Simulation summary

Nb2GaC MAX phase, As_Ga defect, on 1 of 8 sublattice sites by GGA-PBEsol => density of states within about 0.4 eV of the Fermi energy 0.427 states/eV per atom
Pd2AuSnSb (P3m1), neutral Sb vacancy, 30-atom cell by BEEF-vdW => density of states within about 0.4 eV of the Fermi energy 0.375 states/eV per atom
HfIrAl2 (Cmcm), Au substituting for Ir, 1 in 8 by MS1 => density of states within about 0.4 eV of the Fermi energy 0.381 states/eV per atom
Sc2S (P4/nmm), neutral Sc vacancy (5-fold site), 24-atom cell by DFT-LDA => density of states within about 0.4 eV of the Fermi energy 0.870 states/eV per atom